Computed values

- skutterudite Ru4LaSb12: r2SCAN+rVV10 cohesion energy 4.22 eV/atom
- M-type hexaferrite barium ferrite: r2SCAN cohesion energy 5.29 eV/atom
- rock-salt sodium fluoride: r2SCAN cohesion energy 3.93 eV/atom; vs expt.: cohesive energy 181.8 kcal/mol
- Hf2InC MAX phase (P63/mmc): r2SCAN+rVV10 cohesion energy 6.77 eV/atom
- PtPb (P63/mmc): r2SCAN cohesion energy 4.53 eV/atom
- InMnNi2 (Fm-3m): r2SCAN cohesion energy 3.94 eV/atom
- AlZrNi2 (Fm-3m): r2SCAN+rVV10 cohesion energy 5.49 eV/atom
- KAsSe2 (Cc): r2SCAN+rVV10 cohesion energy 3.06 eV/atom
- Co3O4 (Fd-3m): r2SCAN+rVV10 cohesion energy 5.18 eV/atom; vs expt.: cohesive energy 3162 kJ/mol, or 4.682 eV per atom (standard enthalpy of atomisation at 298 K)
- rock-salt titanium monocarbide (Fm-3m): r2SCAN+rVV10 cohesion energy 7.33 eV/atom; vs expt.: cohesive energy 7.1 eV per atom (cubic, atomization energy from thermochemical data at 298 K)
- La10OSe14 (I4_1/acd): r2SCAN cohesion energy 5.55 eV/atom
- full-Heusler SnTiNi2: r2SCAN cohesion energy 4.74 eV/atom
- L12 Rh3Ta, structure relaxed at the r²SCAN level: RPA cohesion energy 6.87 eV/atom
- NiPS3 (nickel thiophosphate) (C2/m): r2SCAN cohesion energy 3.80 eV/atom
- UAs2 (uranium diarsenide) (P4/nmm): r2SCAN+rVV10 cohesion energy 4.92 eV/atom